When the Ru-S pair (Ru on Mo's site and S on Mo's site) in cubic molybdenum in Im-3m, #229 (supercell size: 108 sites) is calculated with RPBE on rescaled r2SCAN geometries (remark: the same calculation in r2SCAN missed its lab check on indium's pairs in Cu and Ag), the E$_{bind}$ for the most energetically favourable geometry found (positive if bound) is 0.323 eV.
We ran LAK on r2SCAN geometries on InAs (F-43m) with Ti on 3.12% of the In sites (5.6×10²⁰ cm⁻³) (periodic array of neutral dopants, at the undoped r2SCAN+rVV10 lattice, site symmetry -42m, no spin-orbit coupling) (remark: not checked against measurements; another form is close in energy, and other methods may prefer it) and found that its ΔE$_V$ on doping (host-core aligned) is -0.089 eV, its spectral weight P$_{Km}$(k) of the valence band edge state is 90 %, its Ti character of the VBM is 3.6 %, its valence band edge spin splitting (minority minus majority) is 0.011 eV, its ΔE$_{CBM}$ (doped minus undoped, host cores aligned) is 0.085 eV and its spectral weight P$_{Km}$(k) of the conduction band edge state is 96 %.
When Hg on Si's site in β-Si3N4 in P63/m (charge 0, spin 1, about Cs symmetry, nucleus: N with 2 Si at 1.71 Å and 1 Hg at 2.16 Å, 3.15 Å from the atom with the most spin) is calculated with HSE, the isotropic ¹⁴N hfcc is 9.02 MHz, the ¹⁴N anisotropic hyperfine constant b (A∥ = a + 2b) is 14.1 MHz, the ¹⁴N quadrupole coupling constant e²qQ/h is 4.24 MHz, the asymmetry parameter η is 0.64, the site spin magnetisation (Voronoi-cell integration) is 0.551 electrons and the atomic s spin population ρ$_s$ (PAW sphere) is 0.014 electrons.
When gaseous Mo(EtCp)(CO) (name: carbonyl(ethylcyclopentadienyl)molybdenum) is calculated with r2SCAN-D4//ωB97X-D3(BJ) (remark: a ground state's spin is unsure), the EA (adiabatic) is 0.90 eV.
We ran HSE06 on r2SCAN geometries on the recoil ejection of OH from the surface of initially bare amorphous HfO2, then modified (added HBr: 0.8 per nm²) (kick along the outward normal to the group OH as a whole, which has 2 O-Hf bonds to the surface and whose O lies 1.17 Å below the highest atom, 1.19 nm² cell at 0 K) (remark: not checked against measurements; a learned potential made the glass) and found that its ΔE for removal of neutral OH to infinity (all atoms frozen) is 6.41 eV.
When a cluster of 5 Fe atoms on the bare GaN(10-10) surface (best structure from the search, no reaction with the substrate) is calculated with rev-vdW-DF2 (remark: the same calculation in r2SCAN+rVV10 missed its lab check; the intact adatom is only metastable), the energy gain per atom on clustering of isolated adatoms (positive if clustering is favorable) is 1.05 eV.
We ran DD-PBE0 on HSE06 geometries on a magnesium substitutional on silicon (Mg$_{\mathrm{Si}}$) in 3C-silicon carbide in F-43m, #216 (3C polytype, charge 0, spin 1, about C3v symmetry, nucleus: Mg with 4 C at 2.04 to 2.14 Å, part of the defect, 2.13 Å from the atom with the most spin) (remark: the isotropic part lacks core polarization) and found that its isotropic part of the ²⁵Mg hyperfine tensor is 8.15 MHz and its axial component b of the ²⁵Mg hyperfine tensor (A$_∥$ = A$_{iso}$ + 2b) is 1.76 MHz.
When the gas-phase protolysis YCp3 + CH3OH → Y(CH3O)Cp2 + CpH is calculated with transition-state theory with Eckart tunneling on ωB97M-V//ωB97X-D3(BJ) (remark: this method missed its lab check on rates), the log10 P$_{rxn}$ (per collision, T = 100 °C, high-pressure limit) is -5.6, the log10 P$_{rxn}$ (per collision, T = 200 °C, high-pressure limit) is -5.4, the log10 P$_{rxn}$ (per collision, T = 300 °C, high-pressure limit) is -5.2 and the log10 P$_{rxn}$ (per collision, T = 400 °C, high-pressure limit) is -5.1.